Simulation summary

Ni4CaO8 (space group R-3m), ε = -1.5% along [0001], all other strain components zero by rev-vdW-DF2+U → highest spin moment of any atom 1.729 μB
In2Al2P3As (space group R3m), +3% biaxial strain in the (0001) plane by DD-r2SCANH → calculated lowest direct band-gap energy E_dir 1.782 eV